{"compound": "pair of bare Ru(0001) and, as its reference, amorphous HfO₂ with 6.7 OH/nm²", "system": "initial uptake of HfCl4 after the inhibitor diethyl disulfide (100 Pa; a full layer wherever it stays), precursor supplied at 10 Pa", "method": "transition-state theory on rev-vdW-DF2//r2SCAN+rVV10 (no better than guessing on published processes)", "remark": "this method missed its lab check on sticking probabilities; first steps on ideal surfaces, not a film's selectivity; one patch of a glass that a learned potential made; the limits are for a further step that takes 1 s or no time; this approach missed its lab check on selectivity; uptake on HfO2 may be too high; uptake on Ru(0001) is rough", "lower limit of log10 of the uptake rate on Ru(0001) over that on HfO2 (250 °C)": -9.7, "lower limit of log10 of the uptake rate on Ru(0001) over that on HfO2 (350 °C)": -10.8, "upper limit of log10 of the uptake rate on Ru(0001) over that on HfO2 (250 °C)": -8.1, "upper limit of log10 of the uptake rate on Ru(0001) over that on HfO2 (350 °C)": -7.5}